Q: What does r2SCAN+rVV10 give for a t-HfO2 (100) slab in vacuum (P42/nmc, 8 cation layers) (reference cell for hkl: 3.6 × 3.6 × 5.2 Å, adsorbate loading per face: 4 H2O per 37 Å²) (remark: not checked against measurements; it may have no barrier to the lower form; some molecules are loosely bound and turn easily; sensitive to the arrangement of H; only metastable)?
A: The ⟨M–O⟩ bond length of 3-coordinated O at the higher-vacuum-level termination is 2.08 Å, the mean Bader charge on O atoms coordinated to 3 cations on the higher-vacuum-level face is -1.31 e, the avg. bond length of OH bound to 1 cation (higher-E_vac face) is 2.04 Å, the average net Bader charge of OH with 1 cation neighbor at the higher-vacuum-level surface is -0.68 e, the mean d(cation–OH) for OH bonded to 3 cations on the face with higher E_vac is 2.29 Å and the average Bader charge of OH bridging 3 cations on the termination with the higher vacuum level is -0.70 e.